| formula | space group | functional | work function [eV] |
|---|---|---|---|
| Ba3Al3Si2(0001) surface | P63/mmc, No. 194 | r2SCAN | 2.04 |
| BaPd2O4(211) surface | I41/a, No. 88 | r2SCAN | 4.55 |